## Al2TeSe4 (space group I4/m), Cl substitutional on Se (Cl_Se), substituted fraction x = 1/16
MS2 results
remark: doubtful: it includes the strain energy of another functional's geometry
energy of substitution: 0.21 eV

## Sn2Ge2Si3 (space group Cm)
DFT (r2SCAN) results
lattice constant a: 7.145 Å
unit-cell parameter b: 4.123 Å
unit cell dimension c: 23.73 Å

## Ga3FeMg2 (space group Cmcm), (010)-oriented surface, 8.5 Å thin film
DFT (r2SCAN) results
magnetic moment per atom: 0.41 μ_B/atom

## Al5NiCo2Ir2 (space group P2/m), (110)-oriented surface, 10.6 Å thin film
DFT (r2SCAN) results
DOS near EF (about ±0.2 eV): 0.518 states/eV per atom

## GaSc3N (space group Pm-3m), neutral N antisite on the Ga site (N_Ga), 35-atom simulation cell, with respect to the elemental phases
BEEF-vdW results
remark: doubtful: it includes the strain energy of another functional's geometry
energy of formation: 2.02 eV

## AuRb2Cl (space group R-3m)
optB88-vdW results
remark: doubtful: it includes the strain energy of another functional's geometry
heat of formation: -1.26 eV atom⁻¹

## CuAgBaSb2 (space group P4/nmm)
PET-OMat-S (machine-learned potential) results
G_Hill: 22.54 GPa
polycrystalline Young's modulus (Hill): 59.27 GPa
C11: 80.63 GPa
C12: 39.83 GPa
C13: 40.41 GPa
C33: 77.91 GPa

## Cr7Mo (space group R-3m)
r²SCAN+rVV10 results
DOS near EF (about ±0.4 eV): 0.709 states/eV per atom

## SnGe2STe2 (space group Pm)
DFT (r2SCAN) results
lattice constant a: 7.513 Å
unit-cell parameter b: 4.130 Å
unit cell dimension c: 11.04 Å

## La6CuSe5 (space group C2/m), neutral Se vacancy (site 3 of 3), 36-atom cell, from the pure elements
DFT (PBEsol) results
energy of formation: 4.76 eV

## WMnO4 (space group P-1), Cr substitutional on Mn (Cr_Mn), substituted fraction x = 1/6
DFT (PBEsol) results
lattice constant a: 4.652 Å
unit-cell parameter b: 5.528 Å
unit cell dimension c: 5.585 Å
mean dopant–neighbour distance over the 6 closest atoms: 1.981 Å
change in average atomic volume: -0.330 %

## CuZr6Te2 (space group P-62m)
hybrid DFT (HSE06) results
remark: doubtful: it includes the strain energy of another functional's geometry
heat of formation: -0.61 eV atom⁻¹

## ordered BiSe1.75S0.25 (space group Cm)
HSE06+D3 results
⟨dNN⟩ for Se: 2.500 Å
⟨dNN⟩ for S: 2.575 Å

## ordered Ca2Cu4Si0.5Ge0.5As3 (space group I-42m)
MACE-MPA-0 (machine-learned potential) results
mean atomic volume: 17.8 Å3/atom

## ZnRb2Ge (space group Cmcm), neutral Rb self-interstitial (Rb_i), 32-atom host supercell
WC results
remark: doubtful
M_tot per cell: 0.099 Bohr magnetons
max. atomic spin moment ms: 0.007 Bohr magnetons

## CrAl8 (space group I4/mmm)
r²SCAN+SOC results
calculated energy band gap: 0.00 eV